formula, symmetry, system, functional, remark, axial ⁹¹Zr hyperfine coupling b (A∥ = a + 2b) [MHz]
monoclinic ZrO2, P21/c, "vacancy-Si pair (V_O–Si_Zr), charge -1, spin 1/2, on the O site with 3 Zr at a mean 2.09 Å, about C1 symmetry, nucleus: Zr with 6 O at 2.03 to 2.20 Å, 3.45 Å from the atom with the most spin", HSE, the isotropic part lacks core polarization, -2.17